Simulation summary

r2SCAN meta-GGA run on trigonal CaMgZnF6 [P-31c] finished: volume = 12.7 Å³/atom
r2SCAN meta-GGA run on orthorhombic Hf3Co [Cmcm] finished: elastic constant (C44) = 36.1 GPa, elastic constant (C55) = 52.2 GPa, elastic constant (C66) = 58.5 GPa
r2SCAN meta-GGA run on monoclinic Cu2Ag3Zn7 [P2/m] finished: computed band gap = 0.00 eV
r2SCAN meta-GGA run on CaLa4Au5 [P4/mmm] finished: absorption of a small sphere in water (400 to 700 nm) = 36 μm²/μm³, absorption of a small sphere in water (700 to 1350 nm) = 6.5 μm²/μm³